Computed values

| Crystal | Case | Functional | Dipole at 1.8 Å internuclear separation [D] | Dipole at 2 Å internuclear separation [D] | Dipole at 2.2 Å internuclear separation [D] |
|---|---|---|---|---|---|
| isolated system of one neutral aluminum atom and one neutral technetium atom | most stable electronic state found, plus sign indicates excess positive charge on the Tc side | scalar-relativistic r2SCAN | 0.28 | 0.44 | 0.55 |